## beryllium silver tin sulfide BeAg2SnS4 (I-42m)
HSE06 results
computed smallest direct gap: 1.513 eV
hole mass (harmonic mean over directions): 0.450 m_e

## ScHfRuCo (P4mm), (110) surface, 6.7 Å film
HSE06 results
remark: doubtful
work function: 4.28 eV

## yttrium palladium boride Y2Pd6B (P4/mmm), v_{Y} (q = 0), 36-atom supercell
r2SCAN results
mean outward shift of the defect site's first shell of neighbours: -0.036 Å
largest shift of a host atom: 0.091 Å

## rubidium gallium fluoride RbGaF3 (P-1)
r2SCAN+D3(BJ)-ATM+SOC results
remark: doubtful
hole mass (harmonic mean over directions): 5.133 m_e

## Ga3Al3Sb2PAs3 (Cm)
HSE06 results
computed smallest direct gap: 1.831 eV

## Zr5Ta3Rh intermetallic (Imm2)
HSE06 results
computed band gap: 0.00 eV

## Ba3Mg6Pt3AgAu2 (Fmm2)
PBEsol results
mean distance from Ag to its 5 nearest neighbours: 2.823 Å

## Pb7S5SeTe (Imm2)
SOGGA results
computed gap between filled and empty levels: 0.117 eV

## TaWCo4 intermetallic (P63mc), (10-10) face, t_film = 8.1 Å
PBEsol results
computed band gap: 0.00 eV

## titanium molybdenum silicide Ti3MoSi4 (Pmmm), Re_{Mo}, 1 out of 4
HSE06 results
density of states within about 0.4 eV of the Fermi level: 0.402 states/eV per atom

## Zr4MnRh3 intermetallic (P4/mmm)
MACE-MPA-0 (machine-learned potential) results
formation energy: -0.62 eV/atom

## TaMo3S7Te (P3m1), neutral Mo interstitial, 36-atom cell
GAM results
density of states within about 0.4 eV of the Fermi level: 0.280 states/eV per atom